We ran PBEsol on HSE06 geometries on interstitial H (charge -1; 2.5 Å into the Si from the interface; nearest its centre are H at 0.0 Å, Si at 1.6 Å and O at 2.3 Å) in a stack of SiO2 on Si(001) (model 2) (remark: atoms' shifts narrowly missed their lab check; one small model of the interface) and found that its initial-state Si 2p binding-energy shift caused by the defect (one atom 2.8 Å from the defect's centre, the higher in value of 2 sorts there) is -0.47 eV, its initial-state Si 2p binding-energy shift caused by the defect (one atom 3.0 Å from the defect's centre, the lower in value of 2 sorts there) is -0.40 eV, its initial-state Si 2p binding-energy shift caused by the defect (one atom 3.0 Å from the defect's centre, the higher in value of 2 sorts there) is -0.22 eV, its initial-state Si 2p binding-energy shift caused by the defect (one atom 3.3 Å from the defect's centre, the lower in value of 2 sorts there) is -0.38 eV, its initial-state Si 2p binding-energy shift caused by the defect (one atom 3.3 Å from the defect's centre, the higher in value of 2 sorts there) is -0.24 eV and its initial-state O 1s binding-energy shift caused by the defect (one atom 3.9 Å from the defect's centre) is -0.29 eV.